{"compound": "marcasite iron disulfide", "space_group": "No. 58", "system": "at 2 GPa", "method": "B1WC", "computed lowest direct band-gap energy E_dir [eV]": 2.818}
{"compound": "RbK3Zn2Se4", "space_group": "No. 8", "method": "RS-DDH", "computed lowest direct band-gap energy E_dir [eV]": 3.843}
{"compound": "InSbS4", "space_group": "No. 10", "method": "r2SCAN+rVV10", "computed lowest direct band-gap energy E_dir [eV]": 1.030}
{"compound": "MgCdZn2O4", "space_group": "No. 119", "system": "+2% biaxial strain in the (001) plane", "method": "PBEsol", "computed lowest direct band-gap energy E_dir [eV]": 1.940}